DFT results

Within GGA-PBEsol, In4GaPAs4 (R3m) is found to have a heat of formation of -0.2 eV/atom.
Within PET-OMat-S (machine-learned potential), Hf2Au (I4/mmm) is found to have a heat of formation of -0.5 eV/atom.
AlInGaAs3 (Cc, No. 9) was studied in revPBE+D3(BJ) (remark: doubtful: it includes the strain energy of another functional's geometry), where its heat of formation equals -0.2 eV/atom.
Within r²SCAN, HfMoO5 (Cm) is found to have a heat of formation of -2.8 eV/atom.
Within GGA-PBE, W2MoSi6 (C2/m) is found to have a heat of formation of -0.4 eV/atom.
In2Al3P2As3 (Cm, No. 8) was studied in PBE+D3(BJ) (remark: doubtful: it includes the strain energy of another functional's geometry), where its heat of formation equals -0.4 eV/atom.
yttrium hexaboride (Pm-3m, No. 221) was studied in DFT-LDA, where its heat of formation equals -0.4 eV/atom.
Within MACE-MPA-0 (machine-learned potential), ScInGa2Al4O12 (Pm, No. 6) is found to have a heat of formation of -2.7 eV/atom.
Within GGA-PBE, MgCdZnO3 (Cm, No. 8) (remark: doubtful: it includes the strain energy of another functional's geometry) is found to have a heat of formation of -1.7 eV/atom.
Within rSCAN, Cs2Se3 (Cmc21) (remark: doubtful: it includes the strain energy of another functional's geometry) is found to have a heat of formation of -0.9 eV/atom.
Within GGA-PBE, ordered In0.75Al0.25P (I-42m, No. 121) is found to have a heat of formation of -0.3 eV/atom.
Within AM05, K2AuP (Cmcm, No. 63) (remark: doubtful: it includes the strain energy of another functional's geometry) is found to have a heat of formation of -0.4 eV/atom.
CuSnO2 (P4mm, No. 99) was studied in MACE-MPA-0 (machine-learned potential) (remark: doubtful: it includes the strain energy of another functional's geometry), where its heat of formation equals -0.9 eV/atom.
ordered Zr0.5Ti0.5Si (Pmn2_1, No. 31) was studied in PET-OMAD-S (machine-learned potential), where its heat of formation equals -0.9 eV/atom.
CdI2-type hafnium(IV) selenide was studied in DFT-LDA, where its heat of formation equals -1.3 eV/atom.
Within GGA-PBE, Co2NiSi6 (P-3m1, No. 164) is found to have a heat of formation of -0.4 eV/atom.